At the DFT (PBEsol) level, rhombohedral CdSnO3 (#155) shows a mean electron mass of 0.15 m_e.
At the PW91 level, β-Si3N4 (#176) (+2% biaxial strain in the (10-10) plane, other dimensions held) shows a mean electron mass of 0.50 m_e. When Si3N4 (amorphous) is measured, the electron mass is 0.5 m_e (film, approximate value).
At the LAK level, monoclinic CdSnGe2O7 (#5) (+2% uniaxial strain along [100]) shows a mean electron mass of 0.28 m_e.
At the DFT (PBEsol) level, monoclinic Mg2LaTaO6 (#12) shows a mean electron mass of 0.56 m_e.
According to DFT (PBEsol), KPbCl3 (Pm-3m) has a mean electron mass of 0.24 m_e.
At the DFT (PBE) level, Li2TaNbO6 (P4/m) shows a mean electron mass of 0.45 m_e.
According to DFT (PBEsol), cubic K2SnWO6 (#225) has a mean electron mass of 0.34 m_e.
At the DFT-LDA level, La2ScAlO6 (C2/m) (+3% biaxial strain in the (100) plane) shows a mean electron mass of 0.88 m_e.
According to DFT (PBE), KCrAs2O7 (C2) has a mean electron mass of 0.72 m_e.
According to DFT (PBE), tetragonal Ba2TiSnO6 (#123) (+2.4% uniaxial strain along [001], other dimensions held) has a mean electron mass of 0.38 m_e.
At the DFT (PBEsol) level, monoclinic MgCdZnO3 (#8) shows a mean electron mass of 0.18 m_e.
At the DFT-LDA level, hexagonal In2GaAlO6 (#187) (+1.6% uniaxial strain along [0001]) shows a mean electron mass of 0.21 m_e.